According to HSE06, SrB2S4 (space group Cc) has a calculated band-gap energy of 3.5 eV.
Experiment gives Cr2S3 (R-3) a Curie-Weiss temperature of -636 K (β). According to r²SCAN linear response, rhombohedral Cr2S3 (transition: Curie) has a Weiss temperature from linear-response exchange parameters of -27 K.